DFT-r2SCAN predicts that RhMg2Ge (space group R3m, No. 160) has a formation energy per atom of -0.4 eV/atom.
DFT-r2SCAN gives Rh2CoGe4 (space group C2/m, No. 12) a bulk modulus (K) of 124 GPa.
DFT-r2SCAN predicts that ScPd3Sn (space group Cmcm) has an occupation n_3d per Sc atom of 1.7, an EF-referenced center of mass of the occupied Sc 3d partial DOS of -2.63 eV, an occupation n_4d per Pd atom of 9.4, an EF-referenced center of mass of the occupied Pd 4d partial DOS of -3.18 eV, an occupation n_5s per Sn atom of 1.3 and an EF-referenced center of mass of the occupied Sn 5s partial DOS of -8.23 eV.
DFT-r2SCAN gives Al4HfSc3 (space group Pmma, No. 51) a calculated electronic band gap Eg with SOC included of 0.00 eV.
DFT-HSE06 predicts that VMoF6 (space group Fm-3m) has a magnitude of the largest Mo magnetic moment within atomic spheres of 1.74 Bohr magnetons and a magnitude of the largest V magnetic moment within atomic spheres of 1.53 Bohr magnetons.
r²SCAN+U gives VH2P3O10 (space group P21/c, No. 14) an elastic tensor component C11 of 73.3 GPa, an elastic tensor component C12 of 21.4 GPa, an elastic tensor component C13 of 8.5 GPa, an elastic tensor component C22 of 82.8 GPa, an elastic tensor component C23 of 15.7 GPa and an elastic tensor component C33 of 68.3 GPa.
DFT-HSE06 predicts that AlCuGeS4 (space group I-4, No. 82) has a calculated Eg (direct) of 3.18 eV and a calculated electronic band gap Eg with SOC included of 2.96 eV.
r²SCAN+rVV10 gives Ga2InCl7 (space group Pna21, No. 33) an energy separation between the two highest valence bands of 0.08 eV.
r²SCAN+rVV10 gives ZrPaBr5 (space group P21/m, No. 11) a PDOS(EF) of protactinium 6d orbitals per eV per atom of Pa of 0.12, a PDOS(EF) of protactinium 5f orbitals per eV per atom of Pa of 0.41, a PDOS(EF) of zirconium 4d orbitals per eV per atom of Zr of 0.031 and a PDOS(EF) of bromine 4p orbitals per eV per atom of Br of 0.006.
DFT-r2SCAN gives Ga2CuNaSe4 (space group I-4, No. 82) an EFG Vzz (Na) of 0.43 ×10²¹ V/m², an EFG asymmetry (Na) of 0.00, a Na quadrupolar coupling magnitude of 1.09 MHz, a highest pure quadrupole resonance frequency of sodium of 0.544 MHz, an EFG Vzz (Cu) of 3.05 ×10²¹ V/m² and an EFG asymmetry (Cu) of 0.00.
r²SCAN+rVV10 gives C12H7BrN2O2S (space group P-1, No. 2) an energy separation between the two highest valence bands of 0.15 eV.
DFT-r2SCAN gives MnCu3CsSe4 (space group P21/m, No. 11) a net magnetization of 0.3 μB per atom.
r²SCAN+U predicts that Hg2Mn2SF6 (space group Fd-3m) has an EFG asymmetry (F) of 0.63.
DFT-r2SCAN gives lithium gadolinium tetraphosphate (space group C2/c, No. 15) an EFG Vzz (Li) of -0.152 ×10²¹ V/m², an EFG asymmetry (Li) of 0.32, a Li quadrupolar coupling magnitude of 0.147 MHz, a highest pure quadrupole resonance frequency of lithium of 0.075 MHz, an EFG Vzz (Gd) of -6.32 ×10²¹ V/m² and an EFG asymmetry (Gd) of 0.82.
DFT-r2SCAN gives NiTi10Sb5 (space group I422, No. 97) an absorption cross section per particle volume (C_abs/V) for a small sphere immersed in water, 400 to 700 nm of 16 μm²/μm³ and an absorption cross section per particle volume (C_abs/V) for a small sphere immersed in water, 700 to 1350 nm of 6.2 μm²/μm³.
DFT-HSE06 predicts that TlInGeCl6 (space group P312) has a calculated bandgap of 3.6 eV.
r²SCAN+rVV10 predicts that ZnNa2Br4 (space group Pnma, No. 62) has an electron density-of-states effective mass of 0.38 m_e, a conduction band effective density of states Nc at 300 K of 5.9e+18 per cm³, an energy offset of the second conduction band from the first of 0.62 eV, a mh* of 2.7 m_e, a hole DOS mass mdh of 3.2 m_e and a VB effective density of states at 300 K of 1.5e+20 per cm³.
DFT-r2SCAN predicts that Sc2ZrPd4Ge4 (space group Immm) has a volume per atom of 17 A^3/atom.
DFT-r2SCAN gives CdEr2S4 (space group Fd-3m, No. 227) a ⟨V_Bader⟩(Er) of 14.7 Å³, a ⟨V_Bader⟩(Cd) of 21.2 Å³ and a ⟨V_Bader⟩(S) of 30.7 Å³.
DFT-r2SCAN gives Cu9Mg2Sc (space group R-3m, No. 166) a Mg quadrupolar coupling magnitude of 0.218 MHz and a highest pure quadrupole resonance frequency of magnesium of 0.065 MHz.
DFT-r2SCAN gives PdLaAs (space group P-6m2, No. 187) an occupation n_5d per La atom of 1.9, an EF-referenced center of mass of the occupied La 5d partial DOS of -2.94 eV, an occupation n_4f per La atom of 0.2, an EF-referenced center of mass of the occupied La 4f partial DOS of -2.10 eV, an occupation n_4d per Pd atom of 9.3 and an EF-referenced center of mass of the occupied Pd 4d partial DOS of -3.52 eV.
r²SCAN+rVV10 predicts that RuHgCsCl6 (space group P312, No. 149) has a convex hull distance ΔE_hull of 62 meV per atom, a cohesive energy of 2.94 eV/atom, a mass density of 3.74 g cm⁻³ and a heat of formation with spin-orbit effects included of -1.150 eV/atom.
GW (G0W0@r²SCAN) gives Ba2GeSe4 (space group P21/m) a calculated Eg (direct) of 2.94 eV, a quasiparticle renormalization factor Z at the VBM of 0.78, a spectral weight of the quasiparticle peak at the CBM of 0.80, a calculated electronic band gap Eg with SOC included of 2.89 eV and a calculated smallest same-k valence-to-conduction gap with SOC of 2.89 eV.
r²SCAN+rVV10 predicts that Y5SrSe6 (space group C2/m, No. 12) has a calculated bandgap of 0.0 eV.